Computed values

Task: estimate the r2SCAN result for a Ga atom (bonded to 4 O; 3.96 Å from the defect) at an O vacancy holding one H (charge +1; as H on metal; the missing O was bonded to 2 Ga and 1 Zn; nearest metals Zn at 2.2 Å, Ga at 2.2 Å, Ga at 2.4 Å, Zn at 2.8 Å and Ga at 3.2 Å) in InGaZnO4 (amorphous) (remark: not checked against measurements; a learned potential made the glass; without the cell's charged background, about 0.2 eV higher per unit of positive charge; with the core hole its sign may differ).
Answer: initial-state Ga 1s binding-energy shift (relative to its element's mean in the defect-free film) -0.12 eV and initial-state Ga 1s binding-energy shift (relative to the same atom without the defect) -0.03 eV